Calculations on nitrogen at a coherent Σ3 (111)[11̄0] twin boundary in face-centered cubic copper (interstitial, 1.51 solute atoms per nm²) with LAK + Landauer transport (remark: the same calculation in r2SCAN missed its lab check on pure metals' clean boundaries; may not be converged) yield a specific resistance added to the clean boundary's of 0.241 fΩ m², a specific resistance of 0.267 fΩ m², a mean electron reflection probability of 22.9 % and a Landauer conductance per area of 0.8589 ×10¹⁵ S/m².